r2SCAN+rVV10 gives a single Bi adatom at a B step (with a triangular microfacet) of Au(111) a first-neighbour Au distance at the step foot of 2.85 Å, an atoms-in-molecules (Bader) charge at the step foot of 0.60 e and an unsigned Hirshfeld atomic spin moment at the foot of the step of 0.00 μB.